Formula & Space group & System & Method & Remark & Result \\
\hline
Tl-doped Ge (Fd-3m, 3.12 at.% substitutional Tl, 1.4×10²¹ cm⁻³) & - & neutral dopants in a periodic supercell, undoped r2SCAN lattice parameters, without SOC, CBM taken at L & TASK on r2SCAN geometries & not checked against measurements & doping-induced valence band edge shift (aligned at the host cores) 0.295 eV; band-unfolding weight of the VBM state 88 %; Tl contribution to the valence band maximum 6.7 %; ΔE$_C$ on doping (host-core aligned) 0.104 eV; conduction-band-edge spectral weight after doping 92 %; CBM weight on Tl 2.1 % \\
gas-phase ligand-exchange reaction AlH(CH$_3$)$_2$ + Si$_2$H$_6$ → AlH$_2$(CH$_3$) + CH$_3$SiH$_2$SiH$_3$ & - & - & ωB97X-D3(BJ) & - & entropy of reaction at 298 K and 1 bar 5.2 J/(mol K); zero-point energy correction to the reaction enthalpy 0.8 kJ mol⁻¹ \\
CH$_2$C* → CHC* + H* on Al/Ir-terminated IrAl(110) & - & - & harmonic transition-state theory on r2SCAN+rVV10//rev-vdW-DF2 & the same calculation in rev-vdW-DF2 missed its lab check on barriers & log10 of the forward rate constant in s⁻¹ at 200 °C 4.3; log10 of the forward rate constant in s⁻¹ at 300 °C 5.9; log10 of the forward rate constant in s⁻¹ at 400 °C 7.0; log10 of the reverse reaction rate per site in s⁻¹ at unit coverages and 300 °C 2.4 \\
a-In-Zn-O (cation ratio In:Zn = 1:2) & - & O atom (neighbours In at 2.09 Å (which has 5 O), In at 2.13 Å (6 O), In at 2.27 Å (6 O), Zn at 2.30 Å (5 O)), melt-quench model no. 2, without defects & r2SCAN ΔSCF & not checked against measurements; a learned potential made the glass & O 1s core-level binding energy shift relative to the O average in the defect-free film -0.03 eV \\
La-substituted wurtzite AlN (16.7% cation-site substitution) & - & (0001) film, biaxial strain ε = 0%, one Al$_{40}$La$_8$N$_{48}$ quasirandom cell, no domain walls & r2SCAN+rVV10 & not checked against measurements & elastic stiffness C$_{11}$ 287 GPa; elastic stiffness C$_{12}$ 133 GPa; elastic stiffness C$_{13}$ 105 GPa; elastic stiffness C$_{33}$ 310 GPa; elastic stiffness C$_{44}$ 80 GPa \\
Pb2ZrTiO6 & R3m & F on O's site, on the 9b site with 1 Ti + 1 Zr neighbours at a mean 2.05 Å & DD-RSH-CAM & this method missed its lab check & donor level (0/+1) above E$_v$ 3.08 eV; donor level (0/+1) below E$_c$ 1.31 eV \\
La/F co-doped ZrO$_2$ (antipolar o-phase, Pbca, 12.5% La on cation sites, 6.25% F on anion sites) & - & no applied stress, one SQS realization with cell contents Zr$_{28}$La$_4$O$_{60}$F$_4$ & r2SCAN+rVV10 & not checked against measurements & minimum pseudocubic lattice parameter 5.129 Å; intermediate pseudo-cubic cell parameter 5.186 Å; longest pseudocubic lattice parameter 5.319 Å \\
GeCl$_4$ adsorbed at the hydroxylated (001) surface of anatase TiO$_2$, with a terminal OH density of 4.7 nm⁻² & - & molecularly adsorbed at 0.78 per nm² & r2SCAN+rVV10 & the real surface's reconstruction is left out & surface deformation energy 0.01 eV; E(adsorbate in adsorbed geometry) − E(relaxed free adsorbate) 0.00 eV; adsorbate-surface interaction energy E$_{int}$ at the adsorbed geometry -0.51 eV; nonlocal correlation contribution to the adsorption energy (dispersion) -0.32 eV; adsorption ΔZPE 0.01 eV; highest normal-mode wavenumber of the adsorbate in the harmonic approximation 454 1/cm \\
OSG network (SiCOH) of composition Si$_{32}$C$_{16}$O$_{48}$H$_{32}$ whose bridging units are 25% CH$_2$ & - & reaction Si-C + H2 → Si-H + H-C of one molecule with one Si-C bond, one bond selected for low E$_{TS}$, r = 1.88 Å, θ(Si–C–X) = 107°/108°/117°, nearest neighbors of attacked Si: 1 O and 3 C, of leaving C: 2 H and 2 Si & transition-state theory on r2SCAN+rVV10 & not checked against measurements; the glass is a bond-switching model; other bonds change too; no tunnelling or back reaction & decadic logarithm of the kinetic prefactor in s⁻¹ with the zero-point vibrational term at 25 °C 11.6; base-10 logarithm of the unimolecular rate constant in s⁻¹ for reaction of the pre-reactive complex at 400 °C -7.9; log10(r/s⁻¹) for the per-bond rate r at 400 °C and an equilibrium gas pressure of 1 bar -13.5; decadic logarithm of the kinetic prefactor in s⁻¹ with the zero-point vibrational term at 400 °C 11.5; base-10 logarithm of the unimolecular rate constant in s⁻¹ for reaction of the pre-reactive complex at 900 °C 0.2; log10(r/s⁻¹) for the per-bond rate r at 900 °C and an equilibrium gas pressure of 1 bar -5.1 \\
c-[CH(SiCl$_3$)CHCHCHCH] adsorbed on CoSi$_2$(111) with Si termination & - & - & rev-vdW-DF2 & this method missed its lab check on binding energies & adsorption Gibbs free energy ΔG$_{ads}$(T, p) at T = 200 °C and p = 10 Pa, harmonic approximation 0.62 eV; adsorption Gibbs free energy ΔG$_{ads}$(T, p) at T = 300 °C and p = 10 Pa, harmonic approximation 0.90 eV; adsorption Gibbs free energy ΔG$_{ads}$(T, p) at T = 400 °C and p = 10 Pa, harmonic approximation 1.18 eV \\
O$_2$ molecule at an interstitial site in amorphous InGaZnO with an In:Ga:Zn ratio of 3:1:2 & - & void-adjacent site average & DD-PBE0 & a learned potential made the glass; not checked against measurements, and a related check on crystals missed & transition level (-2/0) below E$_c$ 0.81 eV; acceptor level (-1/0) below E$_c$ 0.87 eV; double acceptor level (-2/-1) below E$_c$ 0.66 eV \\
RuAl & Pm-3m & B migration by the interstitial mechanism & r2SCAN+rVV10 + harmonic transition-state theory on rescaled r2SCAN geometries and vibrations & not checked against measurements & common logarithm of the diffusion constant in m² s⁻¹ at 100 °C -24.5; common logarithm of the diffusion constant in m² s⁻¹ at 400 °C -16.1; common logarithm of the diffusion constant in m² s⁻¹ at 800 °C -12.1; Arrhenius activation energy E$_a$ of diffusion at 400 °C 1.40 eV; log10 of the diffusion pre-exponential factor D$_0$ (m²/s) at 400 °C -5.6 \\